Ta3WNi2 (Fmm2), (110) surface, no spin | r2SCAN | surface energy γ 3.03 J/m²
Hg2ScIn3Sn2S12 (C2/m) | r²SCAN+rVV10 | K$_0$ 57 GPa